Formula & Space group & Theory & Result \\
\hline
FrHCl2 & Immm & r²SCAN+rVV10 shifted to the HSE06 gap & refractive index at 589 nm (along a) 1.53; refractive index at 589 nm (along b) 1.54; refractive index at 589 nm (along c) 1.70 \\
EuB2S4 & P21/c & r²SCAN shifted to the HSE06 gap & refractive index at 589 nm (nearly perpendicular to the ab plane) 2.28; refractive index at 589 nm (at 10° from a) 2.32; refractive index at 589 nm (along b) 2.32 \\
Tl5CoCl8 (thallium cobalt chloride) & I-4m2 & r²SCAN+U+rVV10 shifted to the HSE06 gap & refractive index at 589 nm (across c) 1.91; refractive index at 589 nm (along c) 1.97 \\
Y2GeO4(CO3) & P-1 & r²SCAN shifted to the HSE06 gap & refractive index at 589 nm (at 10° from c) 1.77; refractive index at 589 nm (at 19° from b) 1.84; refractive index at 589 nm (nearly perpendicular to the bc plane) 1.86 \\